First-principles data

## CuGa2AsSe2(100) surface in Cmc21, film 11.9 angstroms in thickness
PET-OMAD-S (machine-learned potential) results
surface energy σ: 0.27 J m⁻²

## Cs2SeF4Cl2(101) surface in I4/m, film 5.8 angstroms in thickness
HSE06 results
remark: doubtful: it includes the strain energy of another functional's geometry
surface energy σ: 0.08 J m⁻²